compound & space group & case & theory & volume [Å³/atom] \\
\hline
ScAlN2 & R-3m & R-3m order with 38% unlike pairs & r2SCAN & 10 \\